Computed values

## AgAuCd4Ga2O8 (C2)
r2SCAN meta-GGA results
remark: doubtful: the cell and its end members may not have kept one structure
mixing enthalpy with respect to Aem2 AgCd2GaO4 and Aem2 AuCd2GaO4: -0.400 meV per atom